- gas-phase dissociative ionization e⁻ + ZrCl4(py) → ZrCl4 + pyridine⁺ + 2 e⁻, py: pyridine: r2SCAN-D4//ωB97X-D3(BJ) (remark: not checked against measurements) 0 K thermochemical threshold energy 9.75 eV